First-principles data

orthorhombic Ti₂NiO₅ (#63) by PBEsol → calculated band gap 0.31 eV
Rh7Al (Fm-3m), neutral Al vacancy, 32-atom cell by r2SCAN → density of states within about 0.4 eV of the Fermi level 1.011 states/eV per atom
monoclinic Ga₂Ag₂GeO₆ (#12) by MACE-MPA-0 (machine-learned potential) → elastic Debye temperature 363.3 K
tungsten diarsenide (No. 12), Br replacing As (6-fold site), 4.17% Br by r2SCAN → density of states within about 0.4 eV of the Fermi level 0.430 states/eV per atom
orthorhombic ZnSrBaP₂ (#36), (1 0 0)-oriented surface, 8.5 Å slab by sX-LDA → calculated band gap 0.86 eV
tetragonal Ag₃Ti₄ (#139), Hf-for-Ti substitution (Hf_{Ti}) (site 1 of 2), 1-in-20 replacement by r2SCAN → lattice constant a 2.922 Å, lattice constant c 28.30 Å, mean distance from the doped site to its 12 nearest neighbours 2.923 Å, change in volume per atom 0.903 %
monoclinic In₄CdMgO₈ (#12) by HSE06 → calculated widest gap near the Fermi level 1.969 eV, calculated gap between filled and empty levels 1.969 eV
hexagonal AuTi₄AsN₂ (#187), (11-20)-oriented surface, 6.1 Å slab by PBEsol → density of states within about 0.2 eV of the Fermi level 0.602 states/eV per atom
tetragonal AgNiPt₄ (#123) by r2SCAN+rVV10 (remark: doubtful: it includes the strain energy of another functional's geometry) → formation energy -0.06 eV per atom
monoclinic SnCaSr₂Te₄ (#10), neutral Ca monovacancy (V_{Ca}), relative to the pure elements, supercell of 32 atoms by r2SCAN → formation energy 5.68 eV
ilmenite-type zinc metatitanate (#148), As-for-Ti substitution (As_{Ti}), 1-in-8 replacement by PET-OMat-S (machine-learned potential) → substitution energy 6.10 eV
trigonal AlHf₃CN (#164), B-for-C substitution (B_{C}), 1-in-8 replacement by PBEsol (remark: doubtful: the average over energy may be far from the value at the Fermi level itself, and can even change the other way) → density of states within about 0.4 eV of the Fermi level 0.359 states/eV per atom
tetragonal ScSr₂O₃F (#129), (1 0 0)-oriented surface, 4.0 Å slab by r2SCAN → surface energy 0.81 J/m²
trigonal ZrHf₄S₅Se₅ (#156), I-for-S substitution (I_{S}) (site 2 of 5), 1-in-15 replacement by r2SCAN+D3(BJ) → lattice constant a 3.704 Å, lattice constant c 30.57 Å, mean distance from the doped site to its 3 nearest neighbours 3.003 Å, change in volume per atom 1.606 %
Cu2Sb2S5 (C2/m), sheet, 2 layers by r2SCAN+D3(BJ) → cleavage energy 0.38 J/m²
wurtzite BeO (P63mc), Si substituting for Be, 1 in 24 by GW (G₀W₀@PBEsol) (remark: doubtful) → calculated widest gap near the Fermi level 5.270 eV [measured: undoped BeO (wurtzite, P63mc): band gap 10.5 eV (approximate value)]
scheelite-type BaMoO4 (I41/a), Ga substituting for Mo, 1 in 8 by PBEsol → net spin moment of the cell 3 μB, largest spin moment on one atom 0.588 μB
trigonal Mg₃H₄Si₂O₉ (#157) by SevenNet-l3i5+D3(BJ) (machine-learned potential) → formation energy -2.29 eV per atom [measured: Mg3H4Si2O9 (serpentine): formation enthalpy -1018.8 kcal/mol (single crystal, 298 K)]
trigonal Sc₂C (discandium carbide) (#164), (10-10)-oriented surface, 14.2 Å slab by SevenNet-l3i5 (machine-learned potential) → surface energy 1.12 J/m²
Ruddlesden-Popper Ba2SnO4 (I4/mmm), (100) surface, 4.2 Å film by rigid-ion Morse (force field) → surface energy 1.11 J/m²
trigonal MnAgSe₂ (#164), (10-10)-oriented surface, 13.0 Å slab by r2SCAN+rVV10 → work function 5.51 eV
infinite-layer barium cuprate by HSE06 → volume 15.1 Å³ per atom
tetragonal NaBTiO₄ (#82), (1 0 0)-oriented surface, 4.9 Å slab by HISS → electron affinity 0.87 eV
NiCu2Zn3 (P-3m1) by PET-OMat-S (machine-learned potential) → bulk modulus 123 GPa